LDA run on GaAl6P3As4 (#12) finished: volume per atom = 16.9 Å3/atom
OFR2 run on ordered Mg3Al0.5Ga0.5 (#123) finished: E_form = -0.03 eV per atom
PET-OMAD-S (machine-learned potential) run on BaAgP (P63/mmc) finished: bulk elastic modulus = 53 GPa
rev-vdW-DF2 run on Ba3As2P4N8O6 (#2), +2.4% axial strain in the [001] direction finished: volume per atom = 14.2 Å3/atom
r2SCAN run on Co2FePd5 (#139) (remark: without LO-TO splitting) finished: highest optical phonon frequency at Γ = 231 cm^-1
r2SCAN+SOC run on NaLi2AsBr6 (R-3) finished: calculated direct gap E_g,dir = 3.368 eV
PBEsol run on RuPSe (#14) finished: Debye characteristic temperature from elastic data = 510.9 K
PBEsol run on CuGa7 (#225) finished: E_form = 0.05 eV per atom